{"formula": "Ge4SeS3", "sg": "P-1", "case": "Be on Ge's site, an ordered alloy, on the 2i site with 3 S neighbours at a mean 2.44 Å", "xc": "r²SCAN+rVV10 with HSE06 band edges", "remark": "a lower state may be missing; a charge may not be stable; a further charge may be stable", "highest stable charge [e]": 0.00, "lowest stable charge [e]": -2}